Simulation summary

formula, space group, system, method, remark, result
Pca2₁ ZrO2 with 6.25% Ti on the cation sites, -, "film orientation (111), biaxial strain 0%, one Zr30Ti2O64 SQS, switching path: uniform, polar ↔ spacer layer swap", LDA, the same calculation in r2SCAN+rVV10 missed its lab check; real films switch at far lower fields, "intrinsic coercive field from max. dE/dP along the path, forward switching 10.8 MV/cm; backward-switching intrinsic E_c, from the steepest gradient of the energy–polarization path 10.5 MV/cm"
cyclic C(C(CH)(CH3))CCHC(CH3)(O)CHCH adsorbed on Ru(10-11), -, -, r²SCAN+rVV10//rev-vdW-DF2, the same calculation in rev-vdW-DF2 missed its lab check, "formation energy (gas-phase references: CH4, H2O, H2) 8.14 eV"
GaAs, F-43m, "As on Ga's site at the As core of the 90° Shockley partial, Burgers vector 1/6⟨112⟩, line along ⟨110⟩, glide plane (111), core structure: glide set, with the double-period reconstruction, one defect per 16.0 Å of line", r²SCAN, -, "nearest-neighbor distance of As at the dislocation core, charge state -2 2.42 angstrom; Löwdin atomic charge of As at the dislocation core (defect charge state -2) 0.18 e; separation between the most favourable binding site and the centre of the dislocation core in charge state -2 0.9 angstrom; Voronoi excess volume, before segregation, of its most favourable core site at charge -2 3.0 %"
wurtzite-structure AlN containing 16.7 at.% magnesium and 16.7 at.% zirconium relative to total cations, -, "(0001) film, in-plane biaxial strain +1%, a single quasi-random Al32Mg8Zr8N48 configuration", r²SCAN+rVV10, -, "density ρ 3.675 g/cm^3; ω_eff,⊥ of the polar phonons (⊥ c) 590 1/cm; effective IR-active phonon frequency for E ∥ c 471 1/cm"